Simulation summary

According to r2SCAN+rVV10 on rescaled r2SCAN geometries, one Ar atom captured by the Ti monovacancy in AlTi (P4/mmm) (Ar next to 4 Ti and 8 Al) (remark: not checked against measurements; run without spin, though r2SCAN would give the crystal moments) has a binding energy of interstitial Ar to the vacancy (positive if they attract, without zero-point energy) of 4.24 eV and a binding energy of interstitial Ar to the vacancy (positive if they attract, with zero-point energy from r2SCAN) of 4.27 eV.
At the RPBE on rescaled r2SCAN geometries level, Ar trapped at a vacancy of Ti in TiAlN2 (I41/amd) (Ar next to 6 N and 7 Ti and 5 Al, one Al atom moved from its own site to a site of Ti) (remark: not checked against measurements; the small cell strains the interstitial, raising its energy; the lone vacancy reconstructs, with one Al atom moved from its own site to a site of Ti) shows a binding energy of interstitial Ar to the vacancy (positive if they attract, without zero-point energy) of 4.83 eV and a binding energy of interstitial Ar to the vacancy (positive if they attract, with zero-point energy from r2SCAN) of 4.83 eV.